First-principles data

crystal, space group, system, method, change of the net moment by a vacancy [μB]
LaMoN3, C2/c, v_N (q = 0) defect, DFT-r2SCAN, 1